First-principles data

Task: estimate the transition-state theory with Eckart tunneling on PBE0-D3(BJ)//ωB97X-D3(BJ) result for the gas-phase oxidative addition of CH3OH to [Rh(acac)(cod)] to give [RhH(CH3O)(acac)(cod)] (acac: acetylacetonate, cod: 1,5-cyclooctadiene) (remark: the same calculation in ωB97M-V missed its lab check on rates; may be far slower at low pressure).
Answer: log₁₀ of the rate coefficient in cm³ molecule⁻¹ s⁻¹ at 100 °C in the high-pressure limit -37.4, log₁₀ of the rate coefficient in cm³ molecule⁻¹ s⁻¹ at 200 °C in the high-pressure limit -32.6, log₁₀ of the rate coefficient in cm³ molecule⁻¹ s⁻¹ at 300 °C in the high-pressure limit -29.5 and log₁₀ of the rate coefficient in cm³ molecule⁻¹ s⁻¹ at 400 °C in the high-pressure limit -27.3

Q: What does HSE06 ΔSCF give for an N atom (bonded to 3 Ga at 1.94 to 1.95 Å and 1 Ge at 2.02 Å; bonded to the added Ge; 1.6 Å into the GaN from the interface at the Ga face (0001) of GaN) at a Ga dangling bond (backed by three N) with Ge in place of the Ga (charge 0; 0.6 Å into the GaN from the interface at the Ga face (0001) of GaN) in a stack of Al2SiO5/GaN(0001) stack (remark: atoms' shifts narrowly missed their lab check; one small model of the interface)?
A: The N 1s core-level shift relative to the mean binding energy inside defect-free GaN is -0.10 eV.

Task: estimate the DFT (r2SCAN) result for interstitial sulfur diffusion in rhodium silicide (RhSi) (space group Pnma, #62) (highest-energy saddle for three-dimensional S diffusion, S replacing a Si atom and pushing it out, first shell 5 Rh, 3 Si).
Answer: lower vibrational energy ħω of S perpendicular to the migration path (host atoms fixed) 37 meV and vibrational quantum of S for the higher of two modes orthogonal to the reaction coordinate (rigid host) 56 meV

Task: estimate the DFT (PBEsol) result for the band of the umbrella of CH3 bonded to C (one mode per cell) at the reacting site after the step O-H* + Si(nPr)Cl3 → O-Si(nPr)Cl2* + HCl on hydroxylated α-Al2O3(0001), with 15.3 bridging OH per nm² (1.4 nm² cell) (remark: such values missed their lab check in r2SCAN+rVV10; the product may have lower forms).
Answer: harm. freq. 1334 cm⁻¹